Crystal; Space group; Case; Functional; Remark; Result
beta-Ga2O3; C2/m; Si on Ga's site next to Ti on Ga's site, charge +1, spin 1/2, on the Ga site with 4 O at a mean 1.84 Å and the Ga site with 6 O at a mean 2.00 Å, about Cs symmetry, nucleus: Ga with 4 O at 1.82 to 1.86 Å, 3.3 Å from the atom with the most spin, mean of 2 alike; DD-PBE0 on HSE06 geometries; "rough, as it's sensitive to the k-mesh; the isotropic part lacks core polarization"; "isotropic ⁶⁹Ga hyperfine coupling a 43.8 MHz; axial ⁶⁹Ga hyperfine coupling b (A∥ = a + 2b) 1.42 MHz"
O vacancy near the amorphous SiO2/β-Ga2O3(010) interface; -; 2.4 Å into the β-Ga2O3 from interface 1, at a site bonded to 4 Ga, Fermi level at the VBM of β-Ga2O3, against O2 molecules; DFT (r2SCAN); "one site in one model; not checked against measurements"; "formation energy (charge +2) -0.63 eV; formation energy (charge +1) 2.12 eV; formation energy (charge 0) 4.21 eV"
OH-terminated amorphous SiO2 (4.1 OH nm⁻²); -; "band of the bend of OH bonded to Si (mixed with the Si-O stretch of OH bonded to Si; motion of the slab's own bonds; the lower in wavenumber of 2 such; 5 modes per cell) at the reacting site before the step O-H* + HfCl4 → O-HfCl3* + HCl, cell covering 1.5 square nanometres"; r²SCAN+rVV10; "such values missed their lab check in r2SCAN+rVV10; one small patch, and a learned potential made the glass"; "harmonic wavenumber (intensity-weighted mean) 886 cm-1; harmonic wavenumber with D in place of H 773 cm-1"
self-trapped holes (a peroxide at charge +2) in amorphous In-Ga-Zn oxide (In:Ga:Zn = 5:1:3); -; within a few Å of an O atom contributing to the VBM, initially fourfold coordinated by Zn (1.89 Å) and In (2.07, 2.24, 2.24 Å); HSE06 (relaxed in HSE06); "a learned potential made the glass; not checked against measurements, and a related check on crystals missed; one site in one model; the glass itself moved as HSE06 relaxed it"; "transition level below conduction band (+2/+1) 1.14 eV; transition level above valence band (+2/+1) 0.93 eV"
amorphous Ga-Zn oxide (Ga:Zn = 2:1); -; "Zn atom (bonded to 4 O; 2.63 Å from the defect) at an O vacancy with one H 4.1 Å away (charge -1; as H on metal; the missing O was bonded to 2 Ga and 1 Zn; the metals nearest to the vacant site are Zn at 1.3 Å, Ga at 1.4 Å, Ga at 2.5 Å, Ga at 3.3 Å and Ga at 3.7 Å)"; HSE06 on r²SCAN geometries; "such values missed their lab check; a learned potential made the glass; metals trap two of the electrons; includes a lasting rearrangement of the glass"; quadrupole coupling C_Q of ⁶⁷Zn 13.5 MHz
monolayer PtSSe on monolayer ZrS2, S-Pt-Se from the bottom, in AbC AbC stacking; -; site letters run upward, cations lowercase and anions uppercase, layers constrained to equal in-plane lattice constants; HSE06 on r²SCAN+rVV10 geometries; not checked against measurements; calculated band gap 1.4 eV
amorphous In-Ga-Zn oxide (In:Ga:Zn = 2:1:3); -; "Zn atom (neighbours O at 1.92, 1.92 and 2.03 Å; H at 1.70 Å; nearest metal Ga at 2.96 Å; 1.7 Å from the defect) at an O vacancy holding one H (charge -1; as H on metal; the missing O was bonded to 2 In and 2 Zn; nearest metals Zn at 1.8 Å, Zn at 1.9 Å, In at 2.4 Å, In at 3.1 Å and Zn at 3.5 Å)"; DFT (r2SCAN); "not checked against measurements; a learned potential made the glass; the structure isn't a minimum in HSE06; it may ionize in a larger cell; metals trap two of the electrons, and in HSE06 such forms are almost never as stable as charge +1; without the cell's charged background, about 0.2 eV higher per unit of positive charge; with the core hole its sign may differ"; "initial-state Zn 1s binding-energy shift (relative to its element's mean in the defect-free film) 0.60 eV; initial-state Zn 1s binding-energy shift (relative to the same atom without the defect) 0.68 eV"
hydrogen-passivated Ge(100)-2×1 surface with one hydrogen atom on each dimer atom; -; etch step (*Ge)2(*GeH)Ge• + FNO(g) → (*Ge)2(*GeH)GeF + NO(g) (the dangling bond taking F from FNO), computational cell spanning 1.28 nm² in the surface plane; r²SCAN+rVV10; "this method missed its lab check on barriers; no saddle was found; semilocal DFT tends to lower or remove radicals' barriers; the barrier from the intact adsorbed state is unknown"; "activation barrier (from the start of the path) 0.00 eV; overall barrier (largest rise from any state to a later one, desorption included) 0.25 eV"
a-InZnO (In:Zn = 1:3); -; "Zn atom (bonded to 5 O; 3.99 Å from the defect) at interstitial H (charge -1; as H on metal; nearest metals Zn at 1.5 Å, Zn at 1.8 Å, Zn at 2.1 Å, Zn at 2.7 Å and Zn at 3.1 Å)"; HSE06 on r²SCAN geometries; "such values missed their lab check; a learned potential made the glass; usually not the lowest form at this charge; the sign means little, as η is near 1"; quadrupole coupling C_Q of ⁶⁷Zn 15.0 MHz
Pt on Ta's site in amorphous Ta75Si25; -; mean over sites; PBEsol on r²SCAN geometries; "not checked against measurements; a learned potential made the glass"; substitution energy (against bulk Pt and bulk Ta) -1.08 eV
amorphous In-Ga oxide (In:Ga = 3:1); -; O atom (bonded to 1 In and 2 Ga at 1.88 to 2.11 Å), defect-free, quenched sample 6; DFT (r2SCAN); "such values missed their lab check; a learned potential made the glass"; "quadrupole coupling C_Q of ¹⁷O 2.88 MHz; field-gradient asymmetry η 0.46"
ZnO; P63mc, hexagonal; vacancy on the O site at an a+c threading mixed dislocation (TMD), b = 1/3⟨11-23⟩, line direction [0001], slip plane (1-100), lowest-energy core found, one defect every 10.4 Å along the line; HSE06 on r²SCAN geometries; not checked against measurements; "most stable charge state (at the core, Fermi level at mid-gap) 2 e; most stable charge state (in the bulk, Fermi level at mid-gap) 2 e; transition level above the bulk valence band (+2/0, at the core) 2.18 eV; transition level above the bulk valence band (+2/0, in the bulk) 1.62 eV"
Co; P63/mmc, hexagonal; stretched along [0001] with all other stress components relaxed to a constant 4 GPa hydrostatic pressure, stress and strain in excess of their hydrostatic values; DFT (r2SCAN); "not checked against measurements; this functional wrongly puts hcp cobalt above fcc, which may make its peak early; in PBEsol an instability sets in before the peak"; "ideal tensile strength (first peak of the true stress) 42.4 GPa; engineering tensile strain at the peak stress 32.5 %"
(100)-oriented orthorhombic Hf0.5Zr0.5O2 on amorphous SiO2; -; "O atom (bonded to 2 Hf at 2.05 to 2.59 Å and 2 Zr at 2.08 to 2.12 Å; 2.8 Å from the defect's centre; 2.9 Å into the orthorhombic Hf0.5Zr0.5O2 from the interface) at an O vacancy (charge 0; 4.5 Å into the orthorhombic Hf0.5Zr0.5O2 from the interface) in a stack"; PBEsol ΔSCF on HSE06 geometries; "atoms' shifts narrowly missed their lab check; one small model of the interface; the alloy is an ordered stand-in"; "core-level O 1s binding-energy shift (relative to the same atom without the defect) 0.01 eV; initial-state part of the O 1s shift (relative to the same atom without the defect) 0.07 eV; final-state (screening) part of the O 1s shift (relative to the same atom without the defect) -0.06 eV"
Ir atom dissolved interstitially in amorphous La2O3; -; most stable site in each amorphous cell, cell-averaged; r²SCAN+rVV10 on r²SCAN geometries; "not checked against measurements; a learned potential made the glass"; "transition level above valence band (+3/+2) 1.29 eV; transition level above valence band (+2/+1) 1.78 eV"
wurtzite AlN; P63mc; O on N's site next to Zn on Al's site, charge +1, spin 1/2, about Cs symmetry, nucleus: N with 3 Al at 1.86 to 1.90 Å and 1 Zn at 1.92 Å, 3.26 Å from the atom with the most spin, mean of 2 alike; r²SCAN on HSE06 geometries; in a test radical the isotropic part was over 25% off the all-electron value; "isotropic ¹⁴N hyperfine coupling a 5.38 MHz; axial ¹⁴N hyperfine coupling b (A∥ = a + 2b) 5.31 MHz"